DFT results

## rhombohedral TlCu3In6GeTe13 (space group R3), temperature: 300
r²SCAN+rVV10 results
c-axis lattice thermal conductivity at room temperature from the Boltzmann transport equation with r2SCAN: 0.26 W/(m K)

## Y5Mg4In17Sn4N30 (space group P3), temperature: 300, grain: 50
DFT (r2SCAN) results
c-axis lattice thermal conductivity at room temperature from the Boltzmann transport equation with r2SCAN: 11.28 W/(m K)
fraction of bulk lattice thermal conductivity retained at a grain size of 50 nm at room temperature (r2SCAN): 31 %